{"compound": "K₄NaZn₃F₁₂", "space_group": "Im3̄m", "method": "DFT (r2SCAN)", "interband ε2 (3 eV)": 1.4, "interband ε2 (5 eV)": 0.00}
{"compound": "TiW", "space_group": "I4/mmm", "method": "DFT (r2SCAN)", "interband ε2 (0.5 eV)": 106, "interband ε2 (0.75 eV)": 76, "interband ε2 (1 eV)": 52, "interband ε2 (1.25 eV)": 29, "interband ε2 (1.5 eV)": 20, "interband ε2 (2 eV)": 17}
{"compound": "Y5GaTe4", "space_group": "I4/m", "method": "r2SCAN+rVV10", "interband ε2 (3 eV)": 5.5, "interband ε2 (5 eV)": 7.8}
{"compound": "SrCaBi", "space_group": "P4/nmm", "method": "r2SCAN+rVV10", "interband ε2 (3 eV)": 16, "interband ε2 (5 eV)": 4.8}